{"compound": "NiPt₄InP", "space_group": "P4/mmm, No. 123", "method": "r2SCAN", "net moment [μB per atom]": 0.00}
{"compound": "CaGeTe2", "space_group": "Pm", "method": "r²SCAN+rVV10", "net moment [μB per atom]": 0.00}
{"compound": "RbRa₄BaAg₂", "space_group": "P4/mmm, No. 123", "method": "r²SCAN+rVV10", "net moment [μB per atom]": 0.06}
{"compound": "AgCrTe₂", "space_group": "R3m, No. 160", "method": "r²SCAN+rVV10", "net moment [μB per atom]": 0.00}